When an O atom (bonded to 1 In, 1 Ga and 1 Zn; 2.39 Å from the defect) at interstitial H (charge +1; as a hydroxyl; nearest metals Zn at 2.2 Å, Zn at 2.4 Å, Ga at 2.4 Å, In at 2.7 Å and Zn at 2.8 Å) in a-In–Ga–Zn–O with cation ratio In:Ga:Zn = 1:3:6 is calculated with r2SCAN (remark: such values missed their lab check; a learned potential made the glass), the ¹⁷O quadrupole coupling C_Q (eQV_zz/h) is 4.81 MHz and the asymmetry η_Q of the quadrupole coupling tensor is 0.26. We ran r2SCAN on an O atom (bonded to 4 In; 3.05 Å from the defect) at interstitial H (charge -1; as a hydroxyl; nearest metals In at 2.6 Å, In at 2.6 Å, Ga at 2.8 Å, Ga at 2.9 Å and In at 2.9 Å) in non-crystalline In-Ga oxide of metal composition In:Ga = 2:1 (remark: such values missed their lab check; a learned potential made the glass; it may ionize in a larger cell; metals trap two of the electrons, and in HSE06 such forms are almost never as stable as charge +1; includes a lasting rearrangement of the glass) and found that its ¹⁷O quadrupole coupling C_Q (eQV_zz/h) is 1.87 MHz and its asymmetry η_Q of the quadrupole coupling tensor is 0.43. When an O atom (bonded to 3 Ga; 2.68 Å from the defect) at an O vacancy holding one H (charge -1; as H on metal; the missing O was bonded to 1 Ga and 3 Zn; nearest metals Zn at 1.8 Å, Zn at 1.9 Å, Zn at 1.9 Å, Ga at 2.3 Å and Zn at 3.2 Å) in amorphous Ga-Zn oxide (Ga:Zn = 1:2) is calculated with HSE06 on r²SCAN geometries (remark: such values missed their lab check; a learned potential made the glass; metals trap two of the electrons, and in HSE06 such forms are almost never as stable as charge +1), the ¹⁷O quadrupole coupling C_Q (eQV_zz/h) is 5.88 MHz. We ran r2SCAN on an O atom (bonded to 2 In and 1 Ga; 2.92 Å from the defect) at interstitial H (charge -1; as a hydroxyl; nearest metals Ga at 2.4 Å, Ga at 2.5 Å, In at 2.6 Å, In at 2.9 Å and Ga at 3.3 Å) in amorphous In-Ga-Zn oxide (In:Ga:Zn = 3:2:1) (remark: such values missed their lab check; a learned potential made the glass; metals trap two of the electrons, and in HSE06 such forms are almost never as stable as charge +1) and found that its ¹⁷O quadrupole coupling C_Q (eQV_zz/h) is 5.66 MHz and its asymmetry η_Q of the quadrupole coupling tensor is 0.32. We ran LAK on r²SCAN geometries on an O atom (bonded to 4 In; 3.31 Å from the defect) at an O vacancy with one H 3.8 Å away (charge -1; as H on metal; the missing O was bonded to 1 Ga and 2 Zn; the metals nearest to the vacant site are In at 1.6 Å, In at 1.8 Å, Zn at 1.9 Å, Zn at 3.5 Å and In at 3.6 Å) in a-In–Ga–Zn–O with cation ratio In:Ga:Zn = 5:1:3 (remark: such values missed their lab check; a learned potential made the glass; it may ionize in a larger cell; metals trap two of the electrons, and in HSE06 such forms are almost never as stable as charge +1) and found that its ¹⁷O quadrupole coupling C_Q (eQV_zz/h) is 2.59 MHz. When an O atom (bonded to 2 Ga and 1 Zn; 3.17 Å from the defect) at interstitial H (charge -1; as a hydroxyl; nearest metals Zn at 2.3 Å, Ga at 2.5 Å, Ga at 3.1 Å, Zn at 3.4 Å and Ga at 3.4 Å) in non-crystalline Ga-Zn oxide of metal composition Ga:Zn = 2:1 is calculated with r2SCAN (remark: such values missed their lab check; a learned potential made the glass; metals trap two of the electrons), the ¹⁷O quadrupole coupling C_Q (eQV_zz/h) is 5.51 MHz and the asymmetry η_Q of the quadrupole coupling tensor is 0.64. When an O atom (bonded to 2 Ga and 1 Zn; 3.09 Å from the defect) at an O vacancy holding one H (charge +1; as H on metal; the missing O was bonded to 3 Ga; nearest metals Ga at 1.7 Å, Ga at 1.8 Å, Ga at 2.6 Å, Ga at 3.3 Å and Ga at 3.4 Å) in amorphous Ga-Zn oxide (Ga:Zn = 5:1) is calculated with LAK on r²SCAN geometries (remark: such values missed their lab check; a learned potential made the glass; includes a lasting rearrangement of the glass), the ¹⁷O quadrupole coupling C_Q (eQV_zz/h) is 4.73 MHz. When an O atom (neighbours Zn at 2.05 Å (which has 4 O), In at 2.08 Å (5 O), In at 2.13 Å (5 O), Zn at 2.21 Å (4 O); 2.48 Å from the defect) at an O vacancy (charge +2; the missing O was bonded to 2 In and 1 Zn; nearest metals Zn at 2.2 Å, In at 2.3 Å, In at 2.4 Å, Zn at 2.7 Å and In at 3.0 Å) in a-In–Ga–Zn–O with cation ratio In:Ga:Zn = 3:1:2 is calculated with HSE06 on r²SCAN geometries (remark: such values missed their lab check; a learned potential made the glass; includes a lasting rearrangement of the glass), the ¹⁷O quadrupole coupling C_Q (eQV_zz/h) is -2.71 MHz and the asymmetry η_Q of the quadrupole coupling tensor is 0.47. When an O atom (bonded to 1 Ga and 3 Zn; 3.18 Å from the defect) at an O vacancy (charge +2; the missing O was bonded to 3 In and 1 Zn; nearest metals In at 2.3 Å, In at 2.3 Å, In at 2.4 Å, Zn at 2.8 Å and Zn at 3.3 Å) in amorphous In-Ga-Zn oxide (In:Ga:Zn = 2:1:3) is calculated with LAK on r²SCAN geometries (remark: such values missed their lab check; a learned potential made the glass), the ¹⁷O quadrupole coupling C_Q (eQV_zz/h) is 2.78 MHz. When an O atom (bonded to 1 In and 2 Ga at 1.83 to 2.16 Å) in amorphous In-Ga oxide (In:Ga = 1:5) (defect-free, quenched sample 4) is calculated with LAK on r²SCAN geometries (remark: such values missed their lab check; a learned potential made the glass; the sign means little, as η is near 1), the ¹⁷O quadrupole coupling C_Q (eQV_zz/h) is -3.27 MHz. We ran r2SCAN on an O atom (bonded to 3 In and 1 Ga; 3.84 Å from the defect) at an O vacancy holding one H (charge -1; as H on metal; the missing O was bonded to 4 In; nearest metals In at 1.6 Å, In at 2.0 Å, In at 2.3 Å, In at 2.7 Å and In at 3.8 Å) in amorphous In-Ga-Zn oxide (In:Ga:Zn = 4:1:1) (remark: such values missed their lab check; a learned potential made the glass; it may ionize in a larger cell; metals trap two of the electrons, and in HSE06 such forms are almost never as stable as charge +1) and found that its ¹⁷O quadrupole coupling C_Q (eQV_zz/h) is -2.32 MHz and its asymmetry η_Q of the quadrupole coupling tensor is 0.56. We ran HSE06 on r²SCAN geometries on an O atom (bonded to 2 In and 1 Zn; 1.75 Å from the defect) at interstitial H (charge -1; as a hydroxyl; nearest metals In at 2.6 Å, In at 2.6 Å, In at 2.7 Å, Zn at 2.9 Å and In at 2.9 Å) in amorphous In-Zn oxide (In:Zn = 5:1) (remark: such values missed their lab check; a learned potential made the glass; it may ionize in a larger cell; metals trap two of the electrons, and in HSE06 such forms are almost never as stable as charge +1; includes a lasting rearrangement of the glass) and found that its ¹⁷O quadrupole coupling C_Q (eQV_zz/h) is 3.37 MHz. When an O atom (bonded to 3 Zn; to 4 Zn without the defect; 2.97 Å from the defect) at an O vacancy holding two H (charge 0; as two H on metals; the missing O was bonded to 4 Zn; nearest metals Zn at 1.7 Å, Zn at 2.0 Å, Zn at 2.1 Å, Zn at 2.6 Å and In at 3.1 Å) in non-crystalline In-Zn oxide of metal composition In:Zn = 1:5 is calculated with HSE06 on r²SCAN geometries (remark: such values missed their lab check; a learned potential made the glass), the ¹⁷O quadrupole coupling C_Q (eQV_zz/h) is 3.55 MHz. When an O atom (bonded to 1 Ga and 2 Zn; 1.68 Å from the defect) at an O vacancy (charge +2; the missing O was bonded to 2 Ga and 1 Zn; nearest metals Zn at 1.5 Å, Ga at 2.1 Å, Ga at 2.9 Å, Zn at 3.1 Å and Ga at 3.3 Å) in non-crystalline Ga-Zn oxide of metal composition Ga:Zn = 1:1 is calculated with r2SCAN (remark: such values missed their lab check; a learned potential made the glass; includes a lasting rearrangement of the glass), the ¹⁷O quadrupole coupling C_Q (eQV_zz/h) is 4.63 MHz and the asymmetry η_Q of the quadrupole coupling tensor is 0.60. We ran HSE06 on r²SCAN geometries on an O atom (of a hydroxyl; neighbours Ga at 1.92 Å (which has 5 O), In at 2.10 Å (5 O); H at 0.971 Å; 0.97 Å from the defect) at interstitial H (charge +1; as a hydroxyl; nearest metals Ga at 2.4 Å, In at 2.6 Å, Ga at 3.1 Å, Ga at 3.2 Å and In at 3.2 Å) in non-crystalline In-Ga oxide of metal composition In:Ga = 1:2 (remark: such values missed their lab check; a learned potential made the glass; includes a lasting rearrangement of the glass) and found that its ¹⁷O quadrupole coupling C_Q (eQV_zz/h) is 8.05 MHz and its asymmetry η_Q of the quadrupole coupling tensor is 0.48. We ran HSE06 on r²SCAN geometries on an O atom (bonded to 2 In and 1 Ga; 3.26 Å from the defect) at interstitial H (charge -1; as H on metal; nearest metals In at 1.8 Å, Zn at 2.5 Å, Ga at 2.9 Å, In at 3.1 Å and Ga at 3.1 Å) in amorphous InGaZnO4 generated with a cooling rate of 3 K/ps (remark: such values missed their lab check; a learned potential made the glass; usually not the lowest form at this charge; includes a lasting rearrangement of the glass) and found that its ¹⁷O quadrupole coupling C_Q (eQV_zz/h) is 5.24 MHz. We ran r2SCAN on an O atom (bonded to 2 In, 1 Ga and 1 Zn; 2.65 Å from the defect) at an O vacancy (charge 0; the missing O was bonded to 1 In and 2 Ga; nearest metals Ga at 1.5 Å, Ga at 1.6 Å, In at 2.3 Å, Zn at 2.9 Å and Zn at 2.9 Å) in a-In–Ga–Zn–O with cation ratio In:Ga:Zn = 1:2:1 (remark: such values missed their lab check; a learned potential made the glass) and found that its ¹⁷O quadrupole coupling C_Q (eQV_zz/h) is -3.01 MHz and its asymmetry η_Q of the quadrupole coupling tensor is 0.72. When an O atom (bonded to 3 In and 1 Zn; 3.01 Å from the defect) at an O vacancy with one H 2.7 Å away (charge -1; as H on metal; the missing O was bonded to 4 In; the metals nearest to the vacant site are In at 1.9 Å, In at 2.3 Å, In at 2.6 Å, In at 2.7 Å and In at 2.8 Å) in amorphous In-Ga-Zn oxide (In:Ga:Zn = 3:1:1) is calculated with HSE06 on r²SCAN geometries (remark: such values missed their lab check; a learned potential made the glass; it may ionize in a larger cell; metals trap two of the electrons, and in HSE06 such forms are almost never as stable as charge +1; the sign means little, as η is near 1), the ¹⁷O quadrupole coupling C_Q (eQV_zz/h) is 2.73 MHz. We ran LAK on r²SCAN geometries on an O atom (bonded to 1 In and 3 Zn; 3.53 Å from the defect) at interstitial H (charge -1; as H on metal; nearest metals Zn at 1.6 Å, In at 1.9 Å, Zn at 2.7 Å, Zn at 3.0 Å and Zn at 3.1 Å) in amorphous In-Zn oxide (In:Zn = 1:3) (remark: such values missed their lab check; a learned potential made the glass; usually not the lowest form at this charge) and found that its ¹⁷O quadrupole coupling C_Q (eQV_zz/h) is -1.87 MHz. We ran r²SCAN with semicore states on an O atom (bonded to 1 In and 2 Ga at 1.85 to 2.29 Å) in amorphous In-Ga oxide (In:Ga = 1:1) (defect-free, quenched sample 5) (remark: such values missed their lab check; a learned potential made the glass) and found that its ¹⁷O quadrupole coupling C_Q (eQV_zz/h) is 5.66 MHz. We ran LAK on r²SCAN geometries on an O atom (bonded to 2 In and 2 Zn; 3.28 Å from the defect) at interstitial H (charge -1; as H on metal; nearest metals In at 1.8 Å, Ga at 1.9 Å, Ga at 2.7 Å, Ga at 3.2 Å and In at 3.2 Å) in amorphous In-Ga-Zn oxide (In:Ga:Zn = 2:1:1) (remark: such values missed their lab check; a learned potential made the glass; the structure isn't a minimum in HSE06; usually not the lowest form at this charge; includes a lasting rearrangement of the glass; the sign means little, as η is near 1) and found that its ¹⁷O quadrupole coupling C_Q (eQV_zz/h) is 2.00 MHz. When an O atom (bonded to 1 In and 3 Zn at 1.95 to 2.09 Å) in a-In–Ga–Zn–O with cation ratio In:Ga:Zn = 5:1:6 (quenched sample no. 7, free of defects) is calculated with LAK on r²SCAN geometries (remark: such values missed their lab check; a learned potential made the glass), the ¹⁷O quadrupole coupling C_Q (eQV_zz/h) is 1.70 MHz. When an O atom (bonded to 1 In, 2 Ga and 1 Zn; 3.21 Å from the defect) at interstitial H (charge -1; as a hydroxyl; nearest metals Ga at 2.4 Å, Zn at 2.4 Å, In at 2.7 Å, Ga at 3.0 Å and Ga at 3.0 Å) in amorphous In-Ga-Zn oxide (In:Ga:Zn = 1:3:2) is calculated with HSE06 on r²SCAN geometries (remark: such values missed their lab check; a learned potential made the glass; metals trap two of the electrons, and in HSE06 such forms are almost never as stable as charge +1), the ¹⁷O quadrupole coupling C_Q (eQV_zz/h) is 2.81 MHz. We ran LAK on r²SCAN geometries on an O atom (bonded to 2 Ga and 1 Zn; 3.91 Å from the defect) at interstitial H (charge +1; as a hydroxyl; nearest metals Zn at 2.5 Å, Ga at 2.6 Å, In at 2.6 Å, In at 2.7 Å and In at 2.7 Å) in amorphous In-Ga-Zn oxide (In:Ga:Zn = 2:3:1) (remark: such values missed their lab check; a learned potential made the glass) and found that its ¹⁷O quadrupole coupling C_Q (eQV_zz/h) is 5.00 MHz. When an O atom (bonded to 1 In and 3 Zn at 2.01 to 2.13 Å) in a-In–Ga–Zn–O with cation ratio In:Ga:Zn = 1:1:2 (quenched sample no. 7, free of defects) is calculated with r²SCAN with semicore states (remark: such values missed their lab check; a learned potential made the glass), the ¹⁷O quadrupole coupling C_Q (eQV_zz/h) is -1.85 MHz. When an O atom (bonded to 2 In and 1 Ga; 2.95 Å from the defect) at an O vacancy holding one H (charge -1; as H on metal; the missing O was bonded to 3 In and 1 Ga; nearest metals In at 2.1 Å, In at 2.2 Å, Ga at 2.5 Å, In at 2.7 Å and In at 3.6 Å) in non-crystalline In-Ga oxide of metal composition In:Ga = 3:1 is calculated with LAK on r²SCAN geometries (remark: such values missed their lab check; a learned potential made the glass; it may ionize in a larger cell; metals trap two of the electrons, and in HSE06 such forms are almost never as stable as charge +1), the ¹⁷O quadrupole coupling C_Q (eQV_zz/h) is 4.57 MHz. When an O atom (bonded to 3 Ga at 1.81 to 1.86 Å) in amorphous Ga2O3 (quenched sample no. 7, free of defects) is calculated with LAK on r²SCAN geometries (remark: such values missed their lab check; a learned potential made the glass), the ¹⁷O quadrupole coupling C_Q (eQV_zz/h) is 4.98 MHz. When an O atom (bonded to 1 In and 3 Zn; 3.79 Å from the defect) at interstitial H (charge -1; as a hydroxyl; nearest metals Zn at 2.3 Å, Zn at 2.5 Å, In at 2.6 Å, In at 2.6 Å and In at 2.8 Å) in non-crystalline In-Zn oxide of metal composition In:Zn = 1:2 is calculated with HSE06 on r²SCAN geometries (remark: such values missed their lab check; a learned potential made the glass; it may ionize in a larger cell; metals trap two of the electrons, and in HSE06 such forms are almost never as stable as charge +1; includes a lasting rearrangement of the glass), the ¹⁷O quadrupole coupling C_Q (eQV_zz/h) is 1.27 MHz. We ran LAK on r²SCAN geometries on an O atom (bonded to 4 In; 2.48 Å from the defect) at an O vacancy (charge 0; the missing O was bonded to 4 In; nearest metals In at 1.4 Å, In at 2.1 Å, In at 2.2 Å, In at 2.5 Å and In at 3.8 Å) in amorphous In-Ga-Zn oxide (In:Ga:Zn = 10:1:1) (remark: such values missed their lab check; a learned potential made the glass; it may ionize in a larger cell) and found that its ¹⁷O quadrupole coupling C_Q (eQV_zz/h) is -1.72 MHz. When an O atom (bonded to 1 In and 2 Ga; 3.03 Å from the defect) at an O vacancy (charge 0; the missing O was bonded to 1 Ga and 2 Zn; nearest metals Zn at 1.5 Å, Ga at 1.7 Å, Zn at 1.9 Å, Ga at 3.2 Å and In at 3.6 Å) in amorphous In-Ga-Zn oxide (In:Ga:Zn = 1:4:1) is calculated with r2SCAN (remark: such values missed their lab check; a learned potential made the glass; includes a lasting rearrangement of the glass), the ¹⁷O quadrupole coupling C_Q (eQV_zz/h) is 5.20 MHz and the asymmetry η_Q of the quadrupole coupling tensor is 0.11. When an O atom (bonded to 1 In and 2 Ga; 2.26 Å from the defect) at interstitial H (charge -1; as a hydroxyl; nearest metals Ga at 2.3 Å, Ga at 2.5 Å, Ga at 2.6 Å, Zn at 2.6 Å and In at 2.6 Å) in a-In–Ga–Zn–O with cation ratio In:Ga:Zn = 2:1:2 is calculated with r2SCAN (remark: such values missed their lab check; a learned potential made the glass; metals trap two of the electrons, and in HSE06 such forms are almost never as stable as charge +1; includes a lasting rearrangement of the glass), the ¹⁷O quadrupole coupling C_Q (eQV_zz/h) is 6.22 MHz and the asymmetry η_Q of the quadrupole coupling tensor is 0.20. When an O atom (bonded to 3 In at 2.11 Å) in amorphous In2O3 (quenched sample no. 6, free of defects) is calculated with r²SCAN with semicore states (remark: such values missed their lab check; a learned potential made the glass), the ¹⁷O quadrupole coupling C_Q (eQV_zz/h) is 5.95 MHz.